Calculated properties

hexagonal Ir6Ge2Si in P-6; PBEsol; electronic density of states near the Fermi level (within about 0.2 eV): 0.967 states/eV per atom